Computed values

formula	case	theory	remark	transition-state energy referenced to the vapor-phase reactant [eV]
reaction RuCp2* → Ru(cyclo[CCHCHCHCH])(Cp)* + H* on Ru(0001) precovered with 7.5 H per nm²	1.59 nm² cell	optB88-vdW//rev-vdW-DF2	the same calculation in rev-vdW-DF2 missed its lab check on clean surfaces' barriers; any barrier to entering the layer is left out	-0.76